indium copper aluminum oxide InCuAl2O4 (space group P-6m2)
functional: WC
lowest zone-center optical phonon frequency (negative if imaginary): 54.10 cm-1

tungsten molybdenum oxide WMoO5 (space group Pmma)
functional: GGA-PBEsol
lowest zone-center optical phonon frequency (negative if imaginary): -332.4 cm-1

Cs2SnF4I2 (space group I4/mmm)
functional: PET-MAD-S 1.6+D3(BJ) (machine-learned potential)
lowest zone-center optical phonon frequency (negative if imaginary): -57.16 cm-1

Ir-Pt compound Ir6Pt (space group C2/m)
functional: GGA-PBEsol
lowest zone-center optical phonon frequency (negative if imaginary): 130.6 cm-1